crystal; system; functional; remark; interlayer separation measured between the facing planes of atoms [Å]
a bilayer of H-WSeTe (Se-W-Te from the bottom) in AbA BaB stacking; sites lettered from the bottom, anions in capitals; rev-vdW-DF2; "not checked against measurements; sensitive to the choice of valence shells"; 3.286